In6P5Sb (C222) was studied in PET-MAD-S 1.6 (machine-learned potential), where its volume equals 27.1 A^3/atom.